First-principles data

orthorhombic InGaAsBi (Pmm2, No. 25) was studied in RPBE, where its VRH shear modulus G equals 20.01 GPa and its aggregate Young's modulus Y (VRH) equals 50.90 GPa. hexagonal BaTiO₃ (P6₃/mmc, No. 194) was studied in SevenNet-l3i5 (machine-learned potential), where its formation energy per atom equals -2.95 eV/atom. Experiment gives BaTiO3 (P4mm) a formation enthalpy of -1659.8 kJ/mol, or -3.4405 eV/atom (298 K). rock-salt RbCl (Fm-3m) was studied in GW (G0W0 from PBE), where its calculated energy gap equals 7.91 eV. As measured, it has a band gap of 8.2 eV (rocksalt, 80 K, direct, Γ15(3/2)-Γ1 interband threshold, optical absorption). Within DFT-PBE, rhombohedral PbSiGe₂ (R3m, No. 160) is found to have a formation energy per atom of 0.23 eV/atom.